[DFT (r2SCAN)] TiRuPt2Si5 (space group P3m1), +0.75% uniaxial strain along [0001]: mean transverse normal strain = -0.261 %